{"formula": "HI adsorbate on Ir(111) with a preadsorbed Me-amd density of 2.5 nm⁻²", "case": "1.61 nm² cell, Me-amd: N,N'-dimethylacetamidinate", "xc": "r²SCAN+rVV10//rev-vdW-DF2", "remark": "the same calculation in rev-vdW-DF2 missed its lab check on clean surfaces", "binding energy to the surface (negative if bound) [eV]": -0.67}
{"formula": "pyridine (C5H5N) on the clean (101̄0) surface of ruthenium", "case": "undissociated, 1.09 molecules/nm²", "xc": "rev-vdW-DF2", "remark": "the same calculation in r2SCAN+rVV10 missed its lab check", "ΔE_ads (negative means binding) [eV]": -2.94}
{"formula": "MoCp2Cl2 adsorbed on Mo(110) precovered with 9.1 CO per nm²", "case": "1.75 nm² cell", "xc": "r²SCAN+rVV10//rev-vdW-DF2", "remark": "the same calculation in rev-vdW-DF2 missed its lab check on clean surfaces; an adsorbed state may be short-lived", "binding energy to the surface (negative if bound) [eV]": -2.40}